Simulation summary

| Compound | Symmetry | Method | Atomic volume [A^3/atom] |
|---|---|---|---|
| SnZnCu2Se3Te | Cm | PBEsol | 24.0 |
| Sc3Y3P2As3Sb | Cm | HSE06 | 22.8 |
| IrNi2Sb6 | P-31m | PBEsol | 21.2 |
| TiZr3La4Si4 | I-42m | SCAN+rVV10 | 24.2 |